Crystal  Symmetry  Method  Result  measured
SrTeO₃  P6₃mc  PBE  density 3.83 g/cm³; energy above competing phases 59 meV/atom; cohesive energy 4.56 eV/atom  SrTeO3 (phase not stated): density = 4.82 g/cm³
KCO₂F  Pnma  PBE0  formation energy -1.9 eV/atom  -